1. CuMg2O6W (P2_1/c, no. 14): r²SCAN effective mass of electrons at an angle of 3° to the crystallographic a axis 3.0 m₀, electron effective mass along the b axis 3.1 m₀, me* at 3° from the ab-plane normal 36 m₀
2. KZn(HSO4)(SO4)·2H2O (P1, no. 1): r²SCAN effective electron mass at 16° to the [1−10] direction 0.52 m₀, effective electron mass at 12° to the [11−1] direction 0.54 m₀, me* (31° from a*) 0.56 m₀
3. Li4MnO6Pt (C2, no. 5): r2SCAN+U effective electron mass at 7° to the [101] direction 1.0 m₀, electron effective mass along the b axis 2.0 m₀, effective electron mass at 7° to the [10−1] direction 9.2 m₀
4. Al2H4O9Si2 (Cc, no. 9): r2SCAN+rVV10 effective electron mass at 30° to the [10−1] direction 0.50 m₀, me* perpendicular to that axis 0.48 m₀